Calculated properties

Formula  Case  Method  Result
B-Ta2O5  B_O defect, occupying 8f with 2 Ta neighbours at an average 1.92 Å  r2SCAN meta-GGA  distance from the B atom to its nearest neighbour, O (charge -2) 1.42 Å; displacement of the B atom from the lattice site (charge -2) 1.28 Å; distance from the B atom to its nearest neighbour, O (charge -3) 1.45 Å; displacement of the B atom from the lattice site (charge -3) 1.30 Å
baddeleyite (ZrO2)  B_i defect  DD-RSH-CAM  distance from the B atom to its nearest neighbour, O (charge -3) 1.53 Å